Calculated properties

Q: What does HSE06 give for MnCd2CeO6 (P21/c, No. 14)?
A: The theoretical VBM–CBM gap is 3.32 eV.

Q: What does r2SCAN give for MnZn2CuS4 (I-42m, No. 121)?
A: The bulk modulus B_0 is 75 GPa.

Q: What does HSE06 give for AgAc2SbO6 (C2/m, No. 12)?
A: The theoretical VBM–CBM gap is 2.74 eV.

Q: What does r2SCAN+rVV10 give for LaKCs2Br6 (P21/c, No. 14)?
A: The volume per atom is 40.8 A^3/atom.

Task: estimate the r2SCAN result for CuY3Se2 (C2/m, No. 12).
Answer: worst-axis ρ_0λ 40.5 ×10⁻¹⁶ Ω m²

Q: What does r2SCAN+rVV10 give for MgYSb (I4/mmm, No. 139)?
A: The plasma frequency ω_p is 3.73 eV, the rms Fermi velocity ⟨v_F²⟩^(1/2) is 6.15 ×10⁵ m/s, the ρλ is 23.3 ×10⁻¹⁶ Ω m², the minimum unscreened plasma frequency is 1.78 eV, the plasma frequency along the direction where it is highest is 4.39 eV and the ρλ product along the best axis is 16.9 ×10⁻¹⁶ Ω m².

Task: estimate the r2SCAN result for BaP3NO11 (P21/c, No. 14).
Answer: occupation n_2p per O atom 4.9 and O 2p-band center vs. VBM (occupied states) -2.93 eV

Task: estimate the r2SCAN result for CrNi3Se2S2 (Cmm2, No. 35).
Answer: fractional change in magnetic moment per fractional change in volume 8.84 and inverse volume compressibility 49.3 GPa